Calculated properties

The reaction HfCp(NMe2)3 → C11H22HfN3* + H* (by C-H scission; HfCp(NMe2)3 = (cyclopentadienyl)tris(dimethylamido)hafnium) at a full inhibitor layer of hexafluoroacetylacetone (enol) (bound by Hhfac → C5HO2F6* + ½ H2; 2.7 per nm²), less one molecule per cell, on clean copper (111) surface (lateral cell area: 1.48 nm²) was studied in rev-vdW-DF2//r2SCAN+rVV10 (remark: not checked against measurements; a product has no bond to the surface, and might desorb; the inhibitors move aside, over an unknown barrier), where its ΔE, separated reactants → adsorbed products equals -0.77 eV.

The reaction Mo(MeCp)(CO)2(NO) → O* + C8H7MoNO2* (Mo(MeCp)(CO)2(NO) = dicarbonyl(methylcyclopentadienyl)(nitrosyl)molybdenum) on clean molybdenum (110) surface (lateral cell area: 1.12 nm²) was studied in r2SCAN+rVV10 (remark: not checked against measurements), where its reaction energy to the adsorbed products relative to the separated reactants (annealed surface) equals -10.72 eV.

the dissociation step *CH3CC → *CH3C + *C on the (10-11) facet of Ru was studied in RPBE//rev-vdW-DF2 (remark: not checked against measurements), where its reaction energy for separately adsorbed reactants and products equals -0.71 eV.

Within r2SCAN+rVV10, the reaction Si-O + H2O → Si-OH + H-O of one molecule with one Si-O bond in carbon-doped oxide (SiCOH) with one CH3 per Si (amorphous Si22C22O33H66 model) (one site picked for a low-lying TS, d(Si–O) = 1.62 Å, ∠Si–O–Si = 152°, attacked Si bound to 3 O + 1 C, leaving O to 2 Si) (remark: this method missed its lab check on reaction energies; the glass is a bond-switching model) is found to have a Δ_rE relative to the infinitely separated molecule and glass, negative if exoergic of -0.04 eV.

Within rev-vdW-DF2//r2SCAN+rVV10, the reaction O-H* + Ru(tmm)(CO)3 → O-Ru(CO)3(tmm·H)* (Ru(tmm)(CO)3 = tricarbonyl(trimethylenemethane)ruthenium) at a full inhibitor layer of (dimethylamino)dimethyl(3,3,3-trifluoropropyl)silane (bound by SiMe2(C2H4CF3)(NMe2) + H* → SiC5H10F3* + C2H7N; 0.7 per nm²) on methylated amorphous SiO2 (a model of SiOCH), with 2.8 Si-CH3 and 1.4 OH per nm² (1.45 nm² cell) (remark: not checked against measurements; includes a rearrangement of the surface; one patch of a glass that a learned potential made; the slab may have a lower form) is found to have a ΔE, separated reactants → adsorbed products of 0.64 eV.

Within rev-vdW-DF2, N(CH3)2 group transfer from adsorbed Al(N(CH3)2)F2 to the Al-terminated Al3Ti(110) surface leaving adsorbed AlF2 (remark: this method puts whole depositions too far uphill) is found to have a reaction energy for separately adsorbed reactants and products of 0.40 eV.

Within RPBE//rev-vdW-DF2, Ta(NH)Cl2* → TaCl2* + NH* on the N-terminated ε-TaN(10-11) surface (remark: this method puts whole depositions too far uphill) is found to have a reaction energy for separately adsorbed reactants and products of 0.40 eV.

Within r2SCAN+rVV10, the reaction RuCpEt(CO)2 → Ru(C5H5)(CO)2* + Et* (RuCpEt(CO)2 = dicarbonyl(cyclopentadienyl)(ethyl)ruthenium) on Cu native-oxide surrogate, Cu2O(100) with 5.6 bridging OH per square nanometer (lateral cell area: 1.43 nm²) (remark: not checked against measurements; the path runs on past a lower product) is found to have a ΔE, separated reactants → adsorbed products of 0.29 eV.

Within RPBE//rev-vdW-DF2, CH2OH(ads) → CH2(ads) + OH(ads) on Si-terminated t-MoSi2(112) (remark: not checked against measurements) is found to have a reaction energy for separately adsorbed reactants and products of -1.26 eV.

Within optB88-vdW//rev-vdW-DF2, the reaction IrF* + H* → Ir* + HF* on Ir(111) (remark: this method puts whole depositions too far uphill) is found to have a reaction energy for separately adsorbed reactants and products of 1.44 eV.

the conversion of surface-bound Al(CH3)3 and WCl5 into surface-bound Al(CH3)3Cl and WCl4 on W(110) was studied in r2SCAN+rVV10//rev-vdW-DF2 (remark: this method puts whole depositions too far uphill; a bond is so stretched that an adsorbate may be little more than its pieces), where its reaction energy for separately adsorbed reactants and products equals -0.95 eV.

Within r2SCAN+rVV10//rev-vdW-DF2, the reaction Ti(N(CH3)2)* + H* → Ti* + HN(CH3)2* on Si-terminated C49-TiSi2(021) (axes a < c < b) (remark: this method puts whole depositions too far uphill) is found to have a reaction energy for separately adsorbed reactants and products of 0.77 eV.

Within optB88-vdW//rev-vdW-DF2, CH3OH* → CH2OH* + H* on the Si-terminated TaSi2(10-12) surface (remark: not checked against measurements) is found to have a reaction energy for separately adsorbed reactants and products of -0.29 eV.

Within RPBE//rev-vdW-DF2, the reaction Ni(acac)* + O* → Ni* + CH3C(O)2CHC(CH3)O* on Ni(111) (acac: acetylacetonate) (remark: this method puts whole depositions too far uphill) is found to have a reaction energy for separately adsorbed reactants and products of 2.31 eV.

the formation of MoI3* and N* from MoNI3* on the Mo/N-terminated β-Mo2N(001) slab was studied in rev-vdW-DF2 (remark: this method puts whole depositions too far uphill; the program warned about an electronic state), where its reaction energy for separately adsorbed reactants and products equals 0.56 eV.

The etch step *NH2 + *NH → *N + NH3(g) (NH3 forming from NH2 and a neighbouring NH; once the site has reacted with 3 HCl) on clean TiN(100) (lateral cell area of 1.16 nm²) was studied in rev-vdW-DF2//r2SCAN+rVV10 (remark: not checked against measurements; its electronic state is in doubt; the initial surface has a lower form; the initial surface may have a lower form), where its ΔE_rxn before desorption of the products equals -1.64 eV.

the surface reaction Al(N(CH3)2)3(ads) + Ti(CH3)Cl3(ads) → Al(N(CH3)2)3Cl(ads) + Ti(CH3)Cl2(ads) on Al-terminated γ-TiAl(110) was studied in optB88-vdW//rev-vdW-DF2 (remark: this method puts whole depositions too far uphill), where its reaction energy for separately adsorbed reactants and products equals 0.28 eV.

The reaction Ru(tmm)(CO)3 → Ru(tmm)(CO)2* + CO (Ru(tmm)(CO)3 = tricarbonyl(trimethylenemethane)ruthenium) on amorphous TiO2 with 4.1 OH per nm² (1.46 nm² cell) was studied in optB88-vdW//r2SCAN+rVV10 (remark: not checked against measurements; one patch of a glass that a learned potential made), where its ΔE, separated reactants → adsorbed products equals 0.34 eV, its E(separated products) − E(separated reactants) equals 0.67 eV, its reaction energy from the separated reactants to the separated products, with the surface annealed equals 0.61 eV and its desorption energy E_des of the gas-phase product equals 0.34 eV.

Within RPBE//rev-vdW-DF2, the AlH(CH3)I* fragmentation step giving AlHI* + CH3* on a θ-CuAl2(001) slab terminated by Al (remark: this method puts whole depositions too far uphill) is found to have a reaction energy for separately adsorbed reactants and products of 0.29 eV.

CH2CO* + O* -> CHCO* + OH* on Co (0001) was studied in rev-vdW-DF2 (remark: not checked against measurements), where its reaction energy for separately adsorbed reactants and products equals -0.21 eV.

Within r2SCAN+rVV10//rev-vdW-DF2, the conversion of Al(CH3CH(CH2)CH3)I2(ad) to Al(CH3CH(CH2)CH3)I(ad) + I(ad) on the mixed Al/Sc termination of Al3Sc(111) (remark: this method puts whole depositions too far uphill) is found to have a reaction energy for separately adsorbed reactants and products of -0.19 eV.

Within r2SCAN+rVV10, the reaction BH3(g) + H* → BH2* + H2(g) (exchange with a surface group; the two bonds swap partners) at a surface Ge atom on H-covered Ge(001)-2×1 (2.56 nm² cell) (remark: not checked against measurements) is found to have an E(separated products) − E(separated reactants) of -0.18 eV.

The reaction O-H* + O-SiH2I* → (O)2SiH2* + HI (later ligand exchange; following O-H* + SiH2I2 → O-SiH2I* + HI; the grafted Si is bonded to one O of the surface) on hydroxylated α-Al2O3(0001) surface (15.3 bridging OH nm⁻²) (1.37 nm² slab cell) was studied in HSE06-D3(BJ)//r2SCAN+rVV10 (remark: not checked against measurements), where its overall reaction energy to separated products, best site found equals 0.75 eV.

Within r2SCAN+rVV10//rev-vdW-DF2, the reaction BHOC(CF3)(CHC(CF3)(O))* → BOC(CF3)(CHC(CF3)(O))* + H* on Rh(211) (remark: not checked against measurements; the slab's lower magnetic state isn't used) is found to have a reaction energy for separately adsorbed reactants and products of -0.96 eV.

The reaction O-H* + O-Hf(NEtMe)3* → (O)2Hf(NEtMe)2* + HNEtMe (later ligand exchange; following O-H* + Hf(NEtMe)4 → O-Hf(NEtMe)3* + HNEtMe; the grafted Hf is bonded to two O and one OH of the surface) on OH-terminated amorphous HfO2 (6.7 OH/nm²) (1.19 nm² slab cell) was studied in HSE06-D3(BJ)//r2SCAN+rVV10 (remark: not checked against measurements; one patch of a glass that a learned potential made; other bonds change too), where its reaction energy with products at infinite separation equals 0.94 eV and its desorption energy E_des (gaseous product) equals 1.12 eV.

Within RPBE//rev-vdW-DF2, MoCl3* → MoCl2* + Cl* on the Si-terminated Mo3Si(110) surface (remark: this method puts whole depositions too far uphill) is found to have a reaction energy for separately adsorbed reactants and products of -0.05 eV.

the surface reaction HCl* + O* → OH* + Cl* on the Co/Si-terminated CoSi(100) surface was studied in rev-vdW-DF2 (remark: not checked against measurements), where its reaction energy for separately adsorbed reactants and products equals -1.12 eV.

The etch step (*N)SiF3 + COF2(g) → *N(COF) + SiF4(g) (COF2 breaking the last Si-N back bond; once the site has reacted with 2 HF) on amorphous Si3N4 with 4.3 F and 4.3 NH per nm² (at the Si that starts bonded to F at 1.57, F at 1.58, F at 1.58 and N at 1.67 Å, whose 1.67 Å bond breaks, 1.16 nm² cell) was studied in HSE06-D3(BJ)//r2SCAN+rVV10 (remark: not checked against measurements; its edge-sharing tetrahedra may be unusually reactive; one patch of a glass that a learned potential made; one site of one small amorphous model; the surface is metastable, as it has a lower form), where its net energy change from isolated reactants to isolated products equals -0.78 eV, its adsorbed product complex energy with respect to the isolated reactants equals -1.19 eV and its desorption energy E_des of the volatile product equals 0.41 eV.

The reaction [C2H5O]* + Ru(tmm)(CO)3 → [C2H5O]Ru(tmm)(CO)2* + CO (Ru(tmm)(CO)3 = tricarbonyl(trimethylenemethane)ruthenium) at a full inhibitor layer of ethanol (bound by EtOH + OH* → C2H5O* + H2O; 4.7 per nm²) on amorphous Ta2O5 with 4.7 OH per nm² (1.27 nm² cell) was studied in optB88-vdW//r2SCAN+rVV10 (remark: not checked against measurements; one patch of a glass that a learned potential made; the slab has a lower form), where its E(separated products) − E(separated reactants) equals 1.42 eV.

Within HSE06-D3(BJ)//r2SCAN+rVV10, the reaction Cl* + SiMe3(NMe2) → NMe2* + SiMe3Cl (SiMe3(NMe2) = (dimethylamino)trimethylsilane) on Cl-capped silicon (100)-(2×1) surface, one Cl on each atom of the dimers (lateral cell area: 1.18 nm²) (remark: not checked against measurements) is found to have a ΔE, separated reactants → adsorbed products of -0.60 eV, an E(separated products) − E(separated reactants) of -0.28 eV and a desorption energy E_des of the gas-phase product of 0.32 eV.

CH3NCCH2* → CH3NCCH* + H* on the Al-terminated RuAl(100) surface was studied in r2SCAN+rVV10//rev-vdW-DF2 (remark: not checked against measurements), where its reaction energy for separately adsorbed reactants and products equals 0.66 eV.